## amorphous phase of InGaZnO4 (3 K/ps quench), H atom (of a hydroxyl; nearest O at 0.979 and 2.00 Å; its O has Ga at 1.94 Å (which has 4 O), Zn at 2.08 Å (4 O), In at 2.46 Å (5 O)) at interstitial H (charge -1; as a hydroxyl; nearest metals Ga at 2.4 Å, In at 2.4 Å, Zn at 2.4 Å, In at 2.7 Å and Ga at 3.4 Å)
HSE06 on r2SCAN geometries results
remark: such values missed their lab check, which had only other elements; a learned potential made the glass; metals trap two of the electrons, and in HSE06 such forms are almost never as stable as charge +1; includes a lasting rearrangement of the glass
²H NMR quadrupolar coupling parameter C_Q: 0.257 MHz
quadrupolar asymmetry parameter ηQ: 0.01